Simulation summary

formula & case & theory & remark & result \\
\hline
a-SiO2 with an OH site density of 4.1 sites/nm² & H2O adsorbed on a full inhibitor layer of butanoic acid (bound by nPrCOOH + OH* → C4H7O2* + H2O; 3.4 per nm²), surface cell area 1.45 nm² & r2SCAN+rVV10 & this method missed its lab check on layers' densities and losses; one patch of a glass that a learned potential made; the slab has a lower form & molecular E_ads, negative for exothermic adsorption -0.57 eV \\
pristine W(110) & MoCl5 adsorbed on a full inhibitor layer of butylsilane (bound by SiH3(nBu) → SiC4H11* + ½ H2; 4.7 per nm²), surface cell area 1.48 nm² & transition-state theory on rev-vdW-DF2//r2SCAN+rVV10 & not checked against measurements; the adsorbed precursor is ionized, so this holds only at about one per cell; with estimated vibrations & Arrhenius activation energy for molecular desorption (400 °C) 0.95 eV; common logarithm of k_des in s⁻¹ for the molecularly adsorbed species leaving intact at 250 °C 7.6; common logarithm of k_des in s⁻¹ for the molecularly adsorbed species leaving intact at 400 °C 9.7; common logarithm of k_des in s⁻¹ for the molecularly adsorbed species leaving intact at 550 °C 11.0 \\
hydroxylated monoclinic HfO2(-111), with 2.3 terminal OH and 2.3 bridging OH per nm² & bis(ethylcyclopentadienyl)ruthenium adsorbed on a full inhibitor layer of aniline (bound by aniline + OH* → C6H6N* + H2O; 4.6 per nm²), 1.31 nm² cell & rev-vdW-DF2//r2SCAN+rVV10 & not checked against measurements & molecular E_ads, negative for exothermic adsorption -0.55 eV \\
pristine Cu(111) & reaction [C3H7O]* + HfCp(NMe2)3 → NMe2* + [C3H7O]Hf(C5H5)(NMe2)2 (HfCp(NMe2)3 = (cyclopentadienyl)tris(dimethylamido)hafnium) at a full inhibitor layer of isopropanol (bound by iPrOH → C3H7O* + ½ H2; 3.4 per nm²), less one molecule per cell,, surface cell area 1.48 nm² & r2SCAN+rVV10 & not checked against measurements; a lower path may exist & transition-state energy referenced to the reactants at infinite separation 0.52 eV; barrier height measured from the adsorbed state 1.62 eV \\
bare TiN(100) surface & tricarbonyl(trimethylenemethane)ruthenium adsorbed on a full inhibitor layer of CF3C2H4SH (bound by CF3C2H4SH → C3H4SF3* + ½ H2; 5.6 per nm²), less one molecule per cell,, 1.78 nm² periodic slab, gas held at 10 Pa & transition-state theory on optB88-vdW//r2SCAN+rVV10 & not checked against measurements; its electronic state is in doubt; with estimated vibrations & lg θeq for molecular adsorption at 250 °C, with no reactions considered -7.0 \\
pristine Ru(0001) & reaction [C6H6O3P]* + Ru(tmm)(CO)3 → [C6H6O3P]Ru(tmm)(CO)2* + CO (Ru(tmm)(CO)3 = tricarbonyl(trimethylenemethane)ruthenium) at a full inhibitor layer of phenylphosphonic acid (bound by PhPO3H2 → PC6H6O3* + ½ H2; 1.9 per nm²), 1.57 nm² periodic slab, gas held at 10 Pa & transition-state theory on rev-vdW-DF2//r2SCAN+rVV10 & not checked against measurements; with estimated vibrations & Ea for desorption of the gaseous product (Arrhenius, 250 °C) 0.40 eV; 250 °C desorption rate constant of the gaseous product, as log10(k/s⁻¹) 10.7 \\